{"compound": "PdSi on Si(110), with segregated Te", "method": "r2SCAN meta-GGA", "interfacial energy [J m⁻²]": 1.01}
{"compound": "Zn (0001)/tetragonal zirconia-structured ZrO2 (101)", "method": "r2SCAN+rVV10", "interfacial distance [Å]": 2.33}
{"compound": "PtP2 (110)/PtO2 (100)", "method": "r2SCAN+rVV10 with HSE06 band edges", "valence band offset of the film with respect to the substrate [eV]": 0.09, "conduction band offset of the film with respect to the substrate [eV]": -0.27}
{"compound": "TaB2 (10-11)/ScNiSb (110) junction", "method": "r2SCAN+rVV10", "remark": "this method failed a lab check: work of separation", "work of separation [J m⁻²]": 2.28}
{"compound": "LaInO3 (110) contacted by AlTi4N3 (0001)", "method": "r2SCAN+rVV10 with HSE06 band edges", "remark": "this method failed a lab check: a barrier's change between two metals on one substrate", "φBn [eV]": 1.28, "φBp [eV]": 3.07}
{"compound": "Mo2B (101)/cubic ZnS (110) junction", "method": "r2SCAN+rVV10", "remark": "this method failed a lab check: work of separation", "work of separation [J m⁻²]": 2.13}
{"compound": "Bi2Se3 monolayer on a 1T-TaSe2 electrode", "method": "r2SCAN+rVV10", "unrelaxed interfacial cleavage energy [J m⁻²]": 0.267, "interlayer distance [Å]": 3.284, "work function Φ of the contact [eV]": 4.843}
{"compound": "Fd-3m ZnGa2O4(100) on P-1 Nb2Se9(001)", "method": "r2SCAN+rVV10 with HSE06 band edges", "valence band offset of the film with respect to the substrate [eV]": -3.50, "conduction band offset of the film with respect to the substrate [eV]": -0.57}
{"compound": "Ge in place of Si at the interface of CoSi2(001) on Si(001), with half a plane of Co", "system": "1.69×10¹⁴ per cm²", "method": "r2SCAN meta-GGA", "remark": "an idealized interface; this method failed its lab check", "electron Schottky barrier height [eV]": 0.58, "Schottky barrier height to p-type material, φBp [eV]": 0.20}
{"compound": "amorphous Al2O3–largely disordered MoSr interface, with 4.5 interfacial O atoms per nm²", "method": "r2SCAN with HSE06 band edges", "remark": "a learned potential made the glass; doubtful", "φBp [eV]": 5.364}
{"compound": "Ta3Sn on α-Ga2O3(11-20)", "method": "r2SCAN with HSE06 band edges", "remark": "this method failed its lab check", "φBn [eV]": 0.36, "φBp [eV]": 4.27}
{"compound": "PrAlO3 (10-14)/InGaSb2 (100) [zincblende (110)] junction", "method": "r2SCAN+rVV10", "work of separation [J m⁻²]": 0.79, "shortest film–substrate distance [Å]": 1.94, "interfacial dipole shift [eV]": -0.83}
{"compound": "CdZnTe2 (100) [zincblende (110)]/SiC2N4 (100)", "method": "r2SCAN+rVV10 with HSE06 band edges", "valence band offset of the film with respect to the substrate [eV]": 1.53, "conduction band offset of the film with respect to the substrate [eV]": -2.50}
{"compound": "Na2PtO2 (001)/ZrMo2O8 (001)", "method": "r2SCAN+rVV10 with HSE06 band edges", "valence band offset of the film with respect to the substrate [eV]": 3.16, "conduction band offset of the film with respect to the substrate [eV]": 2.02}
{"compound": "Bi2OS2 (001)/ZnAl2Se4 (100) junction", "method": "r2SCAN+rVV10", "work of separation [J m⁻²]": 0.20, "shortest film–substrate distance [Å]": 2.35, "interfacial dipole shift [eV]": -0.77}
{"compound": "Pnma PtSi(011) on P-3m1 SrMg2N2(10-11)", "method": "r2SCAN+rVV10", "shortest film–substrate distance [Å]": 1.65, "interfacial dipole shift [eV]": 3.52}